First-principles data

* AuTaF6 [P42/mcm, no. 132]: r2SCAN formation energy -2.70 eV/atom
* CaAg2Te2 [P-3m1, no. 164]: PET-OMAD-S+D3(BJ) (machine-learned potential) formation energy -0.64 eV/atom
* Ag2PtF6 [R-3, no. 148]: PBEsol formation energy -1.18 eV/atom
* BeCdHgTe3 [Cm, no. 8]: TM formation energy -0.21 eV/atom
* SrAu2CuSn [I-4m2, no. 119]: r2SCAN formation energy -0.46 eV/atom
* cadmium metatantalate [C2/m, no. 12]: vdW-DF2 formation energy -2.83 eV/atom
* NbNi2Si2 [I4/mmm]: HSE06 formation energy -0.65 eV/atom
* Mo2InGaO6 [Pm, no. 6]: SCAN (remark: doubtful: it includes the strain energy of another functional's geometry) formation energy -1.64 eV/atom
* BaMg2CdGa [I4mm, no. 107]: PBEsol formation energy -0.28 eV/atom
* HfAuAl [P63/mmc, no. 194]: r2SCAN formation energy -0.58 eV/atom
* Ti2TaZn [P4/mmm, no. 123]: r2SCAN formation energy -0.08 eV/atom
* Ta3NbAs4O4 [P1, no. 1]: LDA (remark: doubtful: it includes the strain energy of another functional's geometry) formation energy -1.51 eV/atom